Calculated properties

Within DFT-HSE06, Se_Si–Zn_Si in diamond cubic silicon (charge +1, spin 1/2, about Cs symmetry, nucleus: Si with 4 Si at 2.36 to 2.37 Å, 3.82 Å from the atom with the most spin, mean of 2 alike) (remark: probably depends on the cell's size; the isotropic part lacks core polarization) is found to have an isotropic ²⁹Si hyperfine coupling a of -8.18 MHz and an axial ²⁹Si hyperfine coupling b (A∥ = a + 2b) of -4.48 MHz.
Cl on C's site next to vanadium (V, which isn't a vacancy) on Si's site in 4H-SiC (P63mc) (4H polytype, charge +1, spin 3/2, on the quasi-cubic site of C and the quasi-cubic site of Si, about Cs symmetry, nucleus: Si with 4 C at 1.85 to 1.93 Å, 2.69 Å from the atom with the most spin) was studied in DFT-HSE06 (remark: the isotropic part lacks core polarization), where its isotropic ²⁹Si hyperfine coupling a equals -11.1 MHz and its axial ²⁹Si hyperfine coupling b (A∥ = a + 2b) equals -0.49 MHz.